compound; system; functional; nearest nonbonded approach of adsorbate H to surface Co [Å]
SiMe3(NEt2) adsorbed on Co(0001), with a full layer of H in fcc hollows; coverage 1.19 × 10¹⁴ cm⁻², molecular state; r2SCAN+rVV10; 3.05